According to LAK, LiBiHfTiO6 [R3] (remark: doubtful: it includes the strain energy of another functional's geometry) has a mixing enthalpy with respect to R3 LiBiTi2O6 and R3 LiBiHf2O6 of 8.776 meV per atom.